Calculated properties

Crystal & System & Theory & Remark & La–O distance (attacked atom to leaving atom) [angstrom] & La(attacked)–N(molecule) distance [angstrom] & Distance between the N of the molecule and the transferred H [angstrom] & Distance between the leaving O and the transferred H [angstrom] \\
\hline
a-La$_{2}$Hf$_{2}$O$_{7}$ & reaction La-O + NH3 → La-NH2 + H-O of one molecule with one La-O bond, at one 2.43 Å bond picked for a low transition state, with the attacked La bonded to 5 O, and the leaving O to 1 Hf and 2 La at angles of 118° and 129° to the bond, in the product & r2SCAN+rVV10 & a learned potential made the glass; other bonds change too; the attacked bond doesn't fully break & 2.68 & 2.69 & 2.14 & 0.98 \\